Calculated properties

## InRhCu10 (Cm)
GGA-PBEsol results
V/N: 12 Å³/atom

## orthorhombic Ge2Te2S (No. 36)
BEEF-vdW results
remark: doubtful: it includes the strain energy of another functional's geometry
ΔH_f: -0.1 eV per atom

## tetragonal Al4Zn3La2Mg (No. 115), neutral antisite Mg on the Al sublattice (Mg_Al) (site 2 of 3), 30-atom supercell, elemental reference states
r2SCAN+SOC results
remark: doubtful: it includes the strain energy of another functional's geometry
energy of formation: 0.4 eV

## rhombohedral AgAu2RhSc4 (No. 166)
GGA-PBEsol results
remark: without LO-TO splitting
highest phonon wavenumber at q = 0 (without LO–TO splitting): 237 cm-1

## tetragonal GaIn4As2Sb3 (100) surface (No. 119), 4.4 Å thick
HSE results
theoretical band gap E_g: 1.0 eV

## Ag2SiAs2 (I-42d), (110) surface, 9.6 Å film
GGA-PBEsol results
ionization potential: 5.1 eV

## tetragonal CoTa4Si (No. 124), neutral vacancy on the Si sublattice (V_Si), 24-atom simulation cell
r²SCAN results
mean density of states in a window of roughly ±0.4 eV centred on E_F: 0.782 states/eV per atom

## tetragonal ZnPd2Ta (No. 123)
PET-OMat-S (machine-learned potential) results
elastic modulus C44: 89.55 GPa
Voigt-Reuss-Hill Poisson ratio ν_VRH: 0.320
longitudinal wave velocity of the polycrystalline aggregate: 4.596 km s⁻¹
aggregate shear-wave velocity V_S: 2.367 km s⁻¹
elastic Debye temperature θ_D: 317.3 K

## tetragonal AuPtK5O2 (No. 123), neutral H at an interstitial site (H_i), 36-atom simulation cell
r²SCAN results
maximum host-atom displacement: 0.253 Å

## Cu3Au-type Cu3Pt
vdW-DF3-opt2 results
remark: doubtful
mean magnitude of the group velocity on the Fermi surface: 5.163 10⁵ m/s

## CaMgAgInSe4 (I-4)
GGA-PBEsol results
longitudinal wave velocity of the polycrystalline aggregate: 3.606 km s⁻¹
aggregate shear-wave velocity V_S: 1.403 km s⁻¹
elastic Debye temperature θ_D: 154.8 K

## ScSiSe3, substitutional Tl impurity at the Si site (Tl_Si) in a sheet, on 1 of 8 sublattice sites
HSE results
substitution energy: 2.2 eV

## Sr2Mn4SiGe3 (Amm2)
r²SCAN results
ΔH_f: -0.4 eV per atom

## orthorhombic Zr4P3O (No. 65)
MACE-MPA-0 (machine-learned potential) results
V/N: 17 Å³/atom

## monoclinic Al6AuPd5 (No. 10), substitutional Ag impurity at the Pd site (Ag_Pd) (site 2 of 3), on 1 of 20 sublattice sites
HSE results
substitution energy: 2.0 eV

## hexagonal ZrP (No. 194)
LDA results
mean density of states in a window of roughly ±0.4 eV centred on E_F: 0.296 states/eV per atom

## cubic AlIrZrMg (No. 216)
PET-MAD-S 1.6 (machine-learned potential) results
remark: without LO-TO splitting
highest phonon wavenumber at q = 0 (without LO–TO splitting): 330 cm-1

## rhombohedral ZrHfAsP (11-20) surface (No. 160), 7.3 Å thick
r²SCAN results
mean distance to the closest neighbouring atom: 2.530 Å
film thickness t from the outermost nuclear positions: 5.930 Å
shortest nearest-neighbor distance: 2.420 Å

## tetragonal Sn2GaMgBa (100) surface (No. 119), 4.7 Å thick
r²SCAN results
mean density of states in a window of roughly ±0.2 eV centred on E_F: 0.881 states/eV per atom

## orthorhombic Sn2CaO3 (No. 62), sheet, 1-layer-thick film
LDA results
ionization potential: 5.1 eV

## triclinic Bi2Sb2STe5 (No. 2), substitutional Sn impurity at the Sb site (Sn_Sb), on 1 of 6 sublattice sites
r2SCAN-L results
remark: doubtful: it includes the strain energy of another functional's geometry
substitution energy: -0.1 eV

## monoclinic AlGaBAs3 (No. 8)
WC results
reciprocal of the direction-averaged inverse hole effective mass: 0.170 m₀

## triclinic Zn7S6Te (No. 1), substitutional P impurity at the S site (P_S) (site 5 of 6), on 1 of 12 sublattice sites
r²SCAN results
lattice parameter along the a axis: 3.803 Å
unit cell dimension b: 8.801 Å
unit-cell parameter c: 9.592 Å
average distance from the dopant site to its 4 nearest neighbors: 2.290 Å
volumetric strain based on volume per atom: -0.039 %

## tetragonal Zn3Zr4Hf (No. 123), substitutional Lu impurity at the Zr site (Lu_Zr) (next to 4 Hf, 4 Zn and 4 Zr), on 1 of 16 sublattice sites
r²SCAN results
remark: doubtful: it relaxed to a cell whose proportions differ from the given one's by over 8%
mean density of states in a window of roughly ±0.4 eV centred on E_F: 0.756 states/eV per atom